DFT results

Mg2Sc3MnS8 (R-3m), at 1 GPa
functional: HSE06
calculated bandgap energy: 0.0 eV